1. a free-standing (001) film of 8 cation layers cut from polar orthorhombic (Pca21) HfO2, polar axis c, with 2 H2O taken up on each face and 1 × (H⁺ taken off on the positive face and H⁺ added on the negative face) per 26 Å² cell: r2SCAN+rVV10 (remark: not checked against measurements) mean cation–anion bond length in cation layer 1 (numbered from the positively polarized face) 2.128 Å, mean cation–anion bond length in cation layer 2 (numbered from the positively polarized face) 2.132 Å, mean cation–anion bond length in cation layer 3 (numbered from the positively polarized face) 2.131 Å, mean cation–anion bond length in cation layer 4 (numbered from the positively polarized face) 2.131 Å, mean cation–anion bond length in cation layer 5 (numbered from the positively polarized face) 2.131 Å, mean cation–anion bond length in cation layer 6 (numbered from the positively polarized face) 2.130 Å
2. freestanding ZrO2 membrane with (110) faces and 2 cation layers, derived from the tetragonal P42/nmc polymorph, 3.6 × 3.6 × 5.2 Å cell setting, bare surfaces, lateral lattice parameters relaxed under symmetry constraints, areas from the unrelaxed slab: r2SCAN+rVV10 (remark: not checked against measurements; the film left that phase as it relaxed, and what it became depends on the search) average nearest-neighbour bond length in cation plane 1 counted inwards from the surface (mean of upper and lower faces) 2.179 Å
3. isolated AlN(10-10) slab of 6 cation planes built from the P6_3mc wurtzite phase, cell: 2×1, cell area: 31 Å², HCl uptake: 2 per face per cell: r2SCAN+rVV10 (remark: not checked against measurements) average nearest-neighbour bond length in cation plane 1 counted inwards from the surface (mean of upper and lower faces) 1.920 Å, average nearest-neighbour bond length in cation plane 2 counted inwards from the surface (mean of upper and lower faces) 1.888 Å, average nearest-neighbour bond length in cation plane 3 counted inwards from the surface (mean of upper and lower faces) 1.888 Å
4. free-standing (0001) film of 4 cation layers cut from layered hexagonal (P63/mmc) GaN, hkl relative to a 3.3 Å × 3.3 Å × 4.7 Å cell, unpassivated: r2SCAN+rVV10 (remark: not checked against measurements) ⟨d_bond⟩ in cation layer 1 from the higher-E_vac face 1.934 Å, ⟨d_bond⟩ in cation layer 2 from the higher-E_vac face 1.942 Å, ⟨d_bond⟩ in cation layer 3 from the higher-E_vac face 1.942 Å, ⟨d_bond⟩ in cation layer 4 from the higher-E_vac face 1.933 Å
5. antipolar Pbca Hf0.5Zr0.5O2 (100) slab in vacuum (2 cation layers), orientation given in the axes of a 10.0 × 5.2 × 5.1 Å cell, Hf planes alternating with Zr planes, both faces clean: r2SCAN+rVV10 (remark: not checked against measurements) average nearest-neighbour bond length in cation plane 1 counted inwards from the surface (mean of upper and lower faces) 2.068 Å
6. freestanding (010)-oriented film of θ-phase Al2O3 (C2/m, 10 cation layers thick), hkl relative to a 11.8 Å × 2.9 Å × 5.6 Å cell, unpassivated: r2SCAN+rVV10 (remark: not checked against measurements) average nearest-neighbour bond length in cation plane 1 counted inwards from the surface (mean of upper and lower faces) 1.763 Å, average nearest-neighbour bond length in cation plane 2 counted inwards from the surface (mean of upper and lower faces) 1.810 Å, average nearest-neighbour bond length in cation plane 3 counted inwards from the surface (mean of upper and lower faces) 1.848 Å, average nearest-neighbour bond length in cation plane 4 counted inwards from the surface (mean of upper and lower faces) 1.850 Å, average nearest-neighbour bond length in cation plane 5 counted inwards from the surface (mean of upper and lower faces) 1.850 Å
7. freestanding (0001)-oriented α-Ga2O3 (corundum structure, R-3c) film 10 cation layers thick, hkl relative to a 5.0 Å × 5.0 Å × 13.4 Å cell, unpassivated: r2SCAN+rVV10 (remark: not checked against measurements) average nearest-neighbour bond length in cation plane 1 counted inwards from the surface (mean of upper and lower faces) 1.891 Å, average nearest-neighbour bond length in cation plane 2 counted inwards from the surface (mean of upper and lower faces) 1.988 Å, average nearest-neighbour bond length in cation plane 3 counted inwards from the surface (mean of upper and lower faces) 1.988 Å, average nearest-neighbour bond length in cation plane 4 counted inwards from the surface (mean of upper and lower faces) 1.983 Å, average nearest-neighbour bond length in cation plane 5 counted inwards from the surface (mean of upper and lower faces) 1.984 Å
8. a free-standing (100) film of 10 cation layers cut from α-PbO2-type (Pbcn) TiO2, indexed on a 4.5 × 5.5 × 4.9 Å cell, bare: r2SCAN+rVV10 (remark: not checked against measurements) average nearest-neighbour bond length in cation plane 1 counted inwards from the surface (mean of upper and lower faces) 1.864 Å, average nearest-neighbour bond length in cation plane 2 counted inwards from the surface (mean of upper and lower faces) 1.943 Å, average nearest-neighbour bond length in cation plane 3 counted inwards from the surface (mean of upper and lower faces) 1.943 Å, average nearest-neighbour bond length in cation plane 4 counted inwards from the surface (mean of upper and lower faces) 1.941 Å, average nearest-neighbour bond length in cation plane 5 counted inwards from the surface (mean of upper and lower faces) 1.941 Å